Al-site Hf in alpha-Al2O3 (charge +1, atom: Al with 6 O at 1.83 to 2.02 Å, 2.8 Å from the defect) was studied in r²SCAN, where its ground-state Bader charge of Al equals 2.51 e and its Δq_Bader(Al) relative to the pristine bulk equals 0.00 e.